| Formula | Space group | Theory | Remark | Energy of formation [eV/atom] |
|---|---|---|---|---|
| SnSiO4 | Pnc2 | PBE+D3 | doubtful: it includes the strain energy of another functional's geometry | -1.9 |